Calculated properties

We ran HSE06 on near-interface regular In–O bond, a-Al$_2$O$_3$ on a-InGaZnO$_4$ (3.3 Å into the amorphous InGaZnO4 from interface 2, total charge 0, reaction: In-O + HF → In-F + H-O) (remark: one path at one site in one model; the start was held apart, and is no minimum; the start is hardly a minimum; the path dips below its start; not checked against measurements) and found that its energy of the initial state relative to the neutral site alone and HF in the gas is 0.19 eV. When a regular Hf-O bond near the interface of amorphous HfO2 on amorphous InGaZn4O7 (1.7 Å into the amorphous HfO2 from interface 2, total charge 0, reaction: among the atoms of Hf-O + HF, a step that breaks In-F, Zn-F, Hf-O, Hf-O and O-H and forms Zn-O, O-H, Hf-F and Hf-F) is calculated with r2SCAN+rVV10 (remark: one path at one site in one model; may include a change elsewhere in the stack; not checked against measurements), the energy of the initial state relative to the neutral site alone and HF in the gas is -0.80 eV and the energy of the final state relative to the neutral site alone and HF in the gas is 0.17 eV. When a regular Hf-O bond near the interface of amorphous HfO2 on amorphous InGa3Zn2O8 (1.6 Å into the amorphous HfO2 from interface 2, total charge 0, reaction: Hf-O + HF → Hf-F + H-O) is calculated with r2SCAN+rVV10 (remark: one path at one site in one model; the start was held apart, and is no minimum; not checked against measurements), the energy of the initial state relative to the neutral site alone and HF in the gas is 0.36 eV. We ran r²SCAN on a regular Si-N bond near the interface of nitrided SiO2 on Si(001) (1.5 Å into the amorphous SiO2 from interface 1, total charge 0, reaction: Si-N + HF → Si-F + H-N) (remark: one path at one site in one model; may include a change elsewhere in the stack; not checked against measurements) and found that its energy of the initial state relative to the neutral site alone and HF in the gas is 0.23 eV, its energy of the transition state relative to the neutral site alone and HF in the gas is 0.86 eV and its energy of the final state relative to the neutral site alone and HF in the gas is -0.45 eV. We ran r²SCAN on V_O near the interfaces of a HfO$_2$/SiO$_2$ bilayer on Si(001) (2.6 Å into the amorphous SiO2 from interface 1, the upper (001) face of Si against SiO2, total charge 0, reaction: among the atoms of Si-Si + HF, a step that breaks F-H and forms Hf-O, O-Hf, Si-H and Si-F) (remark: one path at one site in one model; the reactants have a lower arrangement; not checked against measurements) and found that its energy of the initial state relative to the neutral site alone and HF in the gas is 0.22 eV. We ran r2SCAN+rVV10 on a-SiO$_2$/a-InGaZnO$_4$ interface with a nearby oxygen vacancy (5.9 Å into the amorphous SiO2 from interface 2, total charge 0, reaction: Si-Si + HF → Si-F + H-Si) (remark: one path at one site in one model; may include a change elsewhere in the stack; the reactants have a lower arrangement; not checked against measurements) and found that its energy of the initial state relative to the neutral site alone and HF in the gas is -0.41 eV. When near-interface regular Hf–O bond, a-HfO$_2$ on a-In$_2$O$_3$ (2.0 Å into the amorphous HfO2 from interface 1, total charge 0, reaction: among the atoms of Hf-O + HF, a step that breaks O-H and forms O-H) is calculated with HISS (remark: one path at one site in one model; an end point may not be fully relaxed; not checked against measurements), the energy of the initial state relative to the neutral site alone and HF in the gas is -0.93 eV and the energy of the final state relative to the neutral site alone and HF in the gas is -0.41 eV. When oxygen vacancy near the interface of silicon (001) with Si$_4$O$_5$N$_2$ (0.3 Å into the amorphous Si4O5N2 from interface 1, total charge 0, reaction: Si-Si + HF → Si-F + H-Si) is calculated with r2SCAN+rVV10 (remark: one path at one site in one model; the reactants have a lower arrangement; not checked against measurements), the energy of the initial state relative to the neutral site alone and HF in the gas is 0.61 eV. When a regular Hf-O bond near the interface of amorphous HfO2 on amorphous SiO2 (2.1 Å into the amorphous HfO2 from interface 1, total charge 0, reaction: Hf-O + HF → Hf-F + H-O) is calculated with HISS (remark: one path at one site in one model; not checked against measurements), the energy of the initial state relative to the neutral site alone and HF in the gas is 0.10 eV and the energy of the transition state relative to the neutral site alone and HF in the gas is 1.25 eV.